First-principles data

- GeHf2O6 (C222), +1% isotropic strain within the (100) plane: GGA-PBE (remark: without LO-TO splitting) highest phonon wavenumber at q = 0 (without LO–TO splitting) 948 cm^-1
- Hf2TiC3 (hafnium titanium carbide) (P-3m1), +0.75% isotropic strain within the (0001) plane: GGA-PBE strain perpendicular to the (0001) plane -0.406 %
- ordered Mg0.5Zn0.5Se (P3m1): GGA-PBE effective mass of electrons 0.13 m_e
- In6PAs3Sb2 (P3m1), under biaxial strain of -3.6% in the (0001) plane, other dimensions fixed: GGA-PBE strain energy per atom 32.64 meV atom⁻¹, average in-plane stress (σxx + σyy)/2 (tensile > 0) -4.770 GPa